Computed values

According to CCSD(T)//ωB97X-D3(BJ), the gas-phase dissociative electron attachment e⁻ + GeO(OH) → GeO + OH⁻ (remark: not checked against measurements) has a thermochemical threshold at 0 K of -0.24 eV.
According to r2SCAN+rVV10, acetone adsorbed on hydroxylated monoclinic ZrO2(-111), with 4.5 bridging OH per nm² (adsorbed without dissociation, 0.75/nm²) (remark: a bond of the surface opens) has a shortest O(adsorbate)-Zr(surface) bond length of 2.03 Å, a shortest C(adsorbate)-O(surface) bond length of 1.48 Å, a largest change in C-O bond length on adsorption of 0.165 Å and a largest change in C–C bond distance upon adsorption of 0.014 Å.